First-principles data

SrAgScTe3 (space group C2/m) was studied in r²SCAN, where its r2SCAN band gap without spin-orbit coupling equals 0.44 eV. Within r²SCAN, Sc$_2$OSe$_2$ (space group Ibam) is found to have a r2SCAN band gap without spin-orbit coupling of 0.12 eV. RbBeInF6 (space group P21/m) was studied in r²SCAN, where its r2SCAN band gap without spin-orbit coupling equals 5.91 eV. Within r²SCAN, C5H5BrCuIN2 (space group P21/c) is found to have a r2SCAN band gap without spin-orbit coupling of 1.85 eV. Within r²SCAN, RbLaMgCl$_6$ (space group P$\bar{3}$1c) is found to have a r2SCAN band gap without spin-orbit coupling of 5.24 eV. ZnSnGe$_2$O$_6$ (space group C2/c) was studied in r²SCAN, where its r2SCAN band gap without spin-orbit coupling equals 2.65 eV. Ga$_2$AsS$_4$ (space group P4/nnc) was studied in r²SCAN, where its r2SCAN band gap without spin-orbit coupling equals 2.33 eV. Within r²SCAN, ZrSnSe$_3$S (space group Pmn2$_1$) is found to have a r2SCAN band gap without spin-orbit coupling of 0.07 eV. hilgardite-3A (Ca$_2$B$_5$O$_9$Cl·H$_2$O) was studied in r²SCAN, where its r2SCAN band gap without spin-orbit coupling equals 5.95 eV. Na2MoO4 (space group Fddd) was studied in r²SCAN, where its r2SCAN band gap without spin-orbit coupling equals 4.57 eV. When Na2MoO4 (Fd-3m) is measured, the optical gap is 4.57 eV (absorption edge from [F(R)hv]^2 plot, UV-Vis diffuse reflectance). Within r²SCAN, Rb$_2$Pb$_3$O$_6$ (space group C2/m) is found to have a r2SCAN band gap without spin-orbit coupling of 1.34 eV. Within r²SCAN, SrPd$_4$P$_6$ (space group C2/c) is found to have a r2SCAN band gap without spin-orbit coupling of 0.13 eV. K$_2$NaYBr$_6$ (space group P2$_1$/c) was studied in r²SCAN, where its r2SCAN band gap without spin-orbit coupling equals 5.00 eV. LaAuOSe (space group Cmme) was studied in r²SCAN, where its r2SCAN band gap without spin-orbit coupling equals 1.14 eV. Within r²SCAN, Li$_2$PdTeO$_6$ (space group Pnn2) is found to have a r2SCAN band gap without spin-orbit coupling of 1.83 eV. C18H17BrN2O2 (space group P21) was studied in r²SCAN, where its r2SCAN band gap without spin-orbit coupling equals 3.32 eV. LiPdPaTe3 (space group P21/m) was studied in r²SCAN, where its r2SCAN band gap without spin-orbit coupling equals 0.48 eV. Within r²SCAN, C$_4$H$_{20}$N$_{18}$O$_2$ (space group P$\bar{1}$) is found to have a r2SCAN band gap without spin-orbit coupling of 4.39 eV. Rb$_4$Au$_2$ICl (space group P2/m) was studied in r²SCAN, where its r2SCAN band gap without spin-orbit coupling equals 3.11 eV. CsCaSb (space group P4/nmm) was studied in r²SCAN, where its r2SCAN band gap without spin-orbit coupling equals 2.09 eV. PbMgZnF$_6$ (space group P$\bar{3}$1c) was studied in r²SCAN, where its r2SCAN band gap without spin-orbit coupling equals 5.09 eV. C$_{14}$H$_{21}$NO (space group P2$_1$) was studied in r²SCAN, where its r2SCAN band gap without spin-orbit coupling equals 2.62 eV. C7H4S3 (space group C2/c) was studied in r²SCAN, where its r2SCAN band gap without spin-orbit coupling equals 1.83 eV. Within r²SCAN, P$_4$O$_8$ (space group C2/c) is found to have a r2SCAN band gap without spin-orbit coupling of 4.62 eV.